| Formula | Space group | System | Method | Remark | Result |
|---|---|---|---|---|---|
| substitutional fluorine impurity on a host site 0.8 Å below the stepped (10-15) face of ruthenium | - | F relaxes off the site | RPBE on rescaled rev-vdW-DF2 geometries | the same calculation in rev-vdW-DF2 missed its lab check on pure metals; metastable, as the impurity lies lower away from the site | substitution energy (F taken from gaseous HF minus ½ H2, Ru returned to solid Ru) 1.28 eV; segregation energy (from the like site 3.9 Å deep, negative if this site is favored) -3.38 eV |
| HfCl4 adsorbed on bare cubic TaN(100), distorted | - | coverage 0.65 per nm², intact | r²SCAN+rVV10 | the thin slab distorts; the surface is metastable, as it has a lower form | shortest bond from adsorbate Cl to surface Ta 2.53 Å; shortest bond from adsorbate Hf to surface N 2.07 Å; largest change in Hf-Cl bond length on adsorption 0.211 Å |
| aniline adsorbed on bare β-Ga2O3(010) | - | coverage 0.73 per nm², intact | r²SCAN+rVV10 | the surface is metastable, as it has a lower form | adsorption energy (negative if bound) -2.31 eV |
| gaseous TaBr4 | - | - | PBE0-D3(BJ) | - | Ta-Br distance (centre to ligand) 2.410 Å; intrinsic atomic orbital charge on the central Ta 0.98 e; Bader charge on the central Ta 2.02 e |
| single gas-phase pair of neutral Ne and K atoms | - | lowest electronic state found, head-on collision, by centre-of-mass energy | scalar-relativistic MP2 | not checked against measurements | distance of closest approach (at 1 eV) 2.034 Å; distance of closest approach (at 3 eV) 1.759 Å; distance of closest approach (at 10 eV) 1.457 Å; distance of closest approach (at 30 eV) 1.154 Å; distance of closest approach (at 100 eV) 0.813 Å; distance of closest approach (at 300 eV) 0.593 Å |
| elementary step CH3C(C)CH2* + * → CH3C(C)CH* + H* on W(110) | - | - | r²SCAN+rVV10//rev-vdW-DF2 | the same calculation in rev-vdW-DF2 missed its lab check | activation barrier from the adsorbed reactant 0.40 eV |
| gas-phase ion-pair formation e⁻ + EtCpH → C5H5⁻ (SMILES [C]1=CC=CC1) + C2H5⁺ + e⁻ | - | parent molecule: 1-ethylcyclopentadiene | PBE0-D3(BJ)//ωB97X-D3(BJ) | not checked against measurements | thermochemical threshold energy at 0 K 11.52 eV |
| alpha-quartz SiO2 | - | Ir_i, charge +1, spin 1, about C2 symmetry, nucleus: O with 2 Si at 1.62 to 1.64 Å, 2.58 Å from the atom with the most spin, mean of 2 alike | DD-PBE0 on HSE06 geometries | - | isotropic ¹⁷O hyperfine coupling a -27.5 MHz; axial ¹⁷O hyperfine coupling b (A∥ = a + 2b) -3.38 MHz; quadrupole coupling eQVzz/h of ¹⁷O -5.50 MHz; net spin on the atom (in its Voronoi cell) 0.052 electrons |
| InGaZnO4 | P2/m | Al on Ga's site next to interstitial O, Ga and Zn ordered in rows, charge +1, spin 1/2, about Cs symmetry, nucleus: O with 1 O at 1.31 Å, 1 Al at 1.95 Å and 1 In at 2.36 Å, part of the defect and with the most spin | DD-PBE0 on HSE06 geometries | - | isotropic ¹⁷O hyperfine coupling a -41.0 MHz; axial ¹⁷O hyperfine coupling b (A∥ = a + 2b) -84.3 MHz; net spin on the atom (in its Voronoi cell) 0.479 electrons |
| gaseous ZnCpEt | - | name: (cyclopentadienyl)(ethyl)zinc | binary-encounter-Bethe (BEB) theory on Hartree-Fock orbitals with an ωB97M-V threshold | not checked against measurements | electron-impact ionization rate coefficient (Maxwellian electrons, kT = 2 eV) 8e-16 m³/s; electron-impact ionization rate coefficient (Maxwellian electrons, kT = 3 eV) 5.1e-15 m³/s; electron-impact ionization rate coefficient (Maxwellian electrons, kT = 5 eV) 2.8e-14 m³/s; electron-impact ionization rate coefficient (Maxwellian electrons, kT = 10 eV) 1.4e-13 m³/s |
| gas-phase reaction Zr(OtBu)4 → Zr(OH)(OtBu)3 + Me2C=CH2 | - | - | PBE0-D3(BJ) | not checked against measurements | activation enthalpy at 298 K (one step) 245.9 kJ/mol; activation entropy at 298 K and 1 bar (one step) -14 J/(mol K) |
| reaction Al(C2H5)3* → Al(C2H5)2* + C2H5* on Al/Ni-terminated NiAl(110) precovered with 6.4 CO per nm² | - | 0.94 nm² cell | harmonic transition-state theory on optB88-vdW//rev-vdW-DF2 | the same calculation in rev-vdW-DF2 missed its lab check on clean surfaces' barriers; the saddle has no imaginary mode on a rigid slab; may be too fast, as any rise to the separated fragments isn't counted | log10 of the forward rate constant in s⁻¹ (200 °C) 5.9; log10 of the forward rate constant in s⁻¹ (300 °C) 6.8; log10 of the forward rate constant in s⁻¹ (400 °C) 7.3; log10 of the reaction probability per collision from the gas (300 °C, if the layer doesn't block it) -3.3 |